First-principles data

compound  space group  case  theory  remark  result
amorphous LaAlO3  -  reaction Al-O + H2 → Al-H + H-O of one molecule with one Al-O bond, at one 1.78 Å bond picked as typical, with the attacked Al bonded to 4 O, and the leaving O to 2 Al and 1 La at angles of 114° and 122° to the bond  r²SCAN on r²SCAN+rVV10 geometries  barely checked against measurements; a learned potential made the glass; other bonds change too; probably about 0.2 eV too low, to judge by coupled cluster on molecules; the search is unsure in glasses with a metal  ΔE‡ (relative to the separated gas molecule and glass) 2.26 eV
hexagonal La2O3  P-3m1  Y on La's site, charge 0  r2SCAN  such values missed their lab check  O 1s core-electron binding energy shift ΔCEBE referenced to defect-free bulk (initial-state model, mean of 2 atoms at a distance of 2.2 Å from the defect centre) -0.05 eV; O 1s core-electron binding energy shift ΔCEBE referenced to defect-free bulk (initial-state model, mean of 2 atoms at a distance of 2.3 Å from the defect centre) -0.06 eV; O 1s core-electron binding energy shift ΔCEBE referenced to defect-free bulk (initial-state model, mean of 3 atoms at a distance of 2.7 Å from the defect centre) -0.03 eV; O 1s binding energy shift relative to defect-free bulk in the initial-state approximation (single atom 3.8 Å from the defect centre) -0.07 eV
an O vacancy with added H near the interface of amorphous Al2O3 on amorphous SiO2  -  1.2 Å into the amorphous Al2O3 from interface 2  TASK  one site in one model; shallow levels aren't counted; the passivant doesn't stay bonded at the defect; includes a wider rearrangement of the stack  q(EF = E_VBM), a-Al2O3 3 e; q(EF = E_CBM), a-Al2O3 -1 e
ZrSi2  Cmcm  Au diffusing by the vacancy mechanism, on Zr's site, paired with a vacancy of Zr, axes c < a < b, rich limits set by the pure elements or spontaneous vacancies, ignoring other compounds  optB86b-vdW on r²SCAN geometries  the same calculation in r2SCAN missed its lab check; diffusion in real samples may be far faster  Ea for diffusion, equilibrium cv, Zr-rich 6.86 eV; Ea for diffusion, equilibrium cv, Si-rich 4.85 eV
Ge(100)-p(2×2) (clean, buckled dimers)  -  surface Ge atom (bonded to 3 Ge, and to C of the adsorbate; 0.4 Å below the adsorbate-free surface's top heavy atom) beside the adsorbed product of the step AlMe3 → AlMe2* + Me*, coverage 0.78 per nm²  r²SCAN on r²SCAN+rVV10 geometries  the product may have lower forms  Q_Bader of Ge (ground state) 0.42 e; Q_Bader of Ge (final state, incl. core-hole charge) 0.10 e
(CH3)2NNH2* → CH3N(CH2)NH2* + H* on Ru(0001) with 2.9 trimethylenemethane units per nm² preadsorbed  -  1.02 nm² cell, tmm: trimethylenemethane  harmonic transition-state theory on rev-vdW-DF2  this method missed its lab check on clean surfaces' barriers; the barrier may be too high, as the path starts above the reactants' lowest state; may be too fast, as any rise to the separated fragments isn't counted  lg(k_fwd/s⁻¹) at 200 °C 2.8; lg(k_fwd/s⁻¹) at 300 °C 4.4; lg(k_fwd/s⁻¹) at 400 °C 5.6; log10 of the reactive sticking coefficient at 300 °C, neglecting site blocking by the layer -9.4
Q³ α-cristobalite SiO2(101) surface (4.9 SiOH nm⁻²)  -  band of the bend of OH bonded to Hf and Si (one mode per cell) at the reacting site after the step O-HfCl3* + H2O2 → O-HfCl2(OOH)* + HCl (earlier: HfCl4 binds at O-H and loses Cl as HCl), 1.6 nm² cell  rev-vdW-DF2  not checked against measurements; the product may have lower forms  IR intensity per cell from the dynamic dipole normal to the surface 95 km/mol
clean Mo(110)  -  band of the rock of CH3 bonded to N (the highest in wavenumber of 4 such; one mode per cell) at the reacting site before the step NMe2* → MeN=CH2* + H* (earlier: NMe2 is adsorbed alone), 1.1 nm² cell  rev-vdW-DF2  such values missed their lab check in r2SCAN+rVV10  harmonic frequency 1157 cm⁻¹